First-principles data

HISS predicts that Hf2SnS4TeSe (Cm) has a calculated band gap of 0.00 eV.
DFT-PBEsol gives FeNbO4 (ferric niobate) (Pnc2) (on the lattice of ScNbO4) a net magnetic moment of 0.83 μB per atom.